{"compound": "Ca4RhIn", "space_group": "P-1, no. 2", "system": "ISPIN = 1", "method": "r2SCAN", "calculated electronic band gap [eV]": 0.00}
{"compound": "LiNiCoF6", "space_group": "P4_2nm, no. 102", "method": "Boltzmann equation in the hybrid HSE06", "remark": "without scattering by spins", "anisotropy factor κ_lat(max)/κ_lat(min) at T = 300 K from the BTE with the HSE06 hybrid functional": 1.04, "LTC in the most thermally resistive direction at 300 K from the phonon Boltzmann equation at the HSE06 level [W/m·K]": 4.35, "average lattice thermal conductivity at 300 K from the Boltzmann transport equation (HSE06) [W/m·K]": 4.47}
{"compound": "ordered Mg0.75Cd0.25Se", "space_group": "P-43m, no. 215", "method": "Boltzmann equation in r2SCAN", "κ_L,max/κ_L,min at 300 K (r2SCAN, BTE)": 1.00, "smallest principal value of the lattice thermal conductivity tensor at 300 K from the Boltzmann transport equation with r²SCAN [W/m·K]": 9.35, "mean phonon Γ/ω (r2SCAN, 300 K) [%]": 0.8, "direction-averaged lattice contribution to the thermal conductivity at 300 K from Boltzmann transport theory at the r2SCAN level [W/m·K]": 9.35}
{"compound": "Hf3Tc2Tl", "space_group": "P4/mmm", "method": "Ziman's formula (on r2SCAN's electron-phonon coupling, with PBEsol's spin-orbit correction)", "d ln ρ_e-ph/dT at T = 300 K (r2SCAN, SOC-corrected where applicable) [% per K]": 0.357}
{"compound": "Y4Ga2O(011) surface", "space_group": "P2_1/m, no. 11", "method": "PBEsol", "WF [eV]": 3.46}
{"compound": "PdCu5Al2", "space_group": "Pbam, no. 55", "method": "r2SCAN", "density [g/cm3]": 7.93, "decomposition energy (negative if stable) [meV per atom]": 41, "energy of cohesion [eV/atom]": 4.14, "Fermi-level density of states [per eV per atom]": 0.33}
{"compound": "InSe2", "space_group": "C2/m, no. 12", "method": "r2SCAN+rVV10", "B_0 [GPa]": 34}
{"compound": "Ca6MnAl(BO3)6", "space_group": "P-1", "method": "r2SCAN+U", "remark": "the magnetic order is undecided", "maximum local moment m_max [Bohr magnetons]": 3.34, "μ_0M [T]": 0.14, "ferromagnetic stabilization energy relative to the lowest competing magnetic order [meV per magnetic atom]": 0.0}
{"compound": "Ti3Rh2In3(11-20) surface", "space_group": "P-62m, no. 189", "method": "r2SCAN", "specific surface energy [J/m^2]": 1.62}
{"compound": "MgS", "space_group": "F-43m", "method": "Boltzmann equation in r2SCAN", "proportion of κ_L due to wave-like phonon tunnelling at 300 K (Boltzmann equation, r2SCAN) [%]": 0.45, "κ_L,max/κ_L,min at 300 K (r2SCAN, BTE)": 1.00, "smallest principal value of the lattice thermal conductivity tensor at 300 K from the Boltzmann transport equation with r²SCAN [W/m·K]": 43.36, "mean phonon Γ/ω (r2SCAN, 300 K) [%]": 0.6, "direction-averaged lattice contribution to the thermal conductivity at 300 K from Boltzmann transport theory at the r2SCAN level [W/m·K]": 43.36}
{"compound": "Li2SiS3", "space_group": "Cc, no. 9", "method": "HSE06", "calculated electronic band gap [eV]": 4.27}
{"compound": "CaBe2P2", "space_group": "P-3m1, no. 164", "method": "ensemble Monte Carlo (on r2SCAN's valleys corrected by HSE06)", "remark": "still rising where the simulation ends", "peak electron drift velocity at 600 K [10⁷ cm/s]": 0.84}
{"compound": "ilmenite-type ZnSiO3", "space_group": "R-3, no. 148", "observed": "density 5.253 g/cm³ (ilmenite, X-ray density, powder X-ray diffraction)", "method": "r2SCAN", "density [g/cm3]": 5.24, "decomposition energy (negative if stable) [meV per atom]": 115, "energy of cohesion [eV/atom]": 5.31}
{"compound": "orthorhombic LiInSe2", "method": "an optimally tuned hybrid (PBE-based)", "tuned short-range Fock exchange fraction α [%]": 34.0, "quadratic spread of the Wannier function used to tune the functional [Å²]": 2.35}
{"compound": "Hf6N(2-1-11) surface", "space_group": "P-31m, no. 162", "method": "r2SCAN", "specific surface energy [J/m^2]": 2.01}
{"compound": "kappa-phase Zr9Mo4O3", "method": "r2SCAN", "B_0 [GPa]": 165}